Within DFT-PBEsol, NiCo4Rh3 [Pm, no. 6] ([100]–[010] shear strain: +6.75%) is found to have a density of states within about 0.2 eV of the Fermi energy of 1.420 states/eV per atom, a degree of spin polarisation around EF of -18.36 %, a largest single-site spin moment (m_max) of 1.745 μB, a strain-induced change in total energy of 11.45 meV atom⁻¹ and a shear stress of 4.763 GPa. AgCuCo6 [Pmm2, no. 25] (2.5 GPa) was studied in DFT-PBEsol, where its density of states within about 0.2 eV of the Fermi energy equals 0.989 states/eV per atom, its degree of spin polarisation around EF equals -68.98 % and its largest single-site spin moment (m_max) equals 1.765 μB. Pb4ZnS2Se3 [I-4m2, no. 119] (constrained to the ZnHg4S2Se3 lattice) was studied in DFT-PBEsol, where its density of states within about 0.2 eV of the Fermi energy equals 0.207 states/eV per atom. Within DFT (LDA), VFeCoGe [P4mm] is found to have a density of states within about 0.2 eV of the Fermi energy of 1.193 states/eV per atom, an average vF of 1.794 10⁵ m/s, a degree of spin polarisation around EF of 19.86 % and a largest single-site spin moment (m_max) of 0.595 μB. half-Heusler CuMgSb was studied in PBEsol+D3(BJ), where its density of states within about 0.2 eV of the Fermi energy equals 0.132 states/eV per atom. Within r²SCAN-L, PtCo2FeN [P4/mmm, no. 123] (+1% isotropic strain within the (001) plane) is found to have a density of states within about 0.2 eV of the Fermi energy of 0.645 states/eV per atom, a degree of spin polarisation around EF of -63.66 % and a largest single-site spin moment (m_max) of 2.721 μB. InGeBi [Cm, no. 8] (constrained to the InGeSb lattice) was studied in optB86b-vdW, where its density of states within about 0.2 eV of the Fermi energy equals 0.412 states/eV per atom. Within HSEsol, Mo4Ti3 [I4/mmm, no. 139] (-0.8% isotropic strain within the (001) plane) is found to have a density of states within about 0.2 eV of the Fermi energy of 0.746 states/eV per atom, a strain-induced change in total energy of 2.069 meV atom⁻¹ and a direction-averaged in-plane stress σip (positive for tension) of -3.110 GPa. Within DFT (LDA), TiMnLaGe2 [I-4m2, no. 119] is found to have a density of states within about 0.2 eV of the Fermi energy of 0.548 states/eV per atom, a degree of spin polarisation around EF of -44.38 %, a G_VRH of 50.32 GPa, a Hill Young's modulus EH of 130.9 GPa, a C11 of 142.2 GPa and a C12 of 94.33 GPa. Within DFT-HSE06, MgPb2NSb [P4/mmm, no. 123] is found to have a density of states within about 0.2 eV of the Fermi energy of 0.264 states/eV per atom. Within HSE12s, CaCoGe [P4/nmm] (at 3 GPa) is found to have a density of states within about 0.2 eV of the Fermi energy of 0.324 states/eV per atom. V2MoO6 [P-31m] (+2.4% biaxial strain in the (0001) plane) was studied in DFT-r2SCAN, where its density of states within about 0.2 eV of the Fermi energy equals 0.310 states/eV per atom, its degree of spin polarisation around EF equals 100 %, its largest single-site spin moment (m_max) equals 1.496 μB, its strain-induced change in total energy equals 12.70 meV atom⁻¹ and its direction-averaged in-plane stress σip (positive for tension) equals 8.610 GPa. Within DFT (LDA), scandium disilicide (ScSi2) [I4_1/amd, no. 141] is found to have a density of states within about 0.2 eV of the Fermi energy of 0.415 states/eV per atom. Within DFT (LDA), Cu4Cd3Rh [I4/mmm, no. 139] is found to have a density of states within about 0.2 eV of the Fermi energy of 0.361 states/eV per atom. Within DFT-r2SCAN, ZrTi2C3 [Immm] (+2.4% shear strain between [100] and [001]) is found to have a density of states within about 0.2 eV of the Fermi energy of 0.133 states/eV per atom, a strain-induced change in total energy of 3.724 meV atom⁻¹ and a shear stress of 4.469 GPa. Y5AsSe4 [Immm, no. 71] (constrained to the Sc5AsSe4 lattice) was studied in AM05, where its density of states within about 0.2 eV of the Fermi energy equals 0.354 states/eV per atom.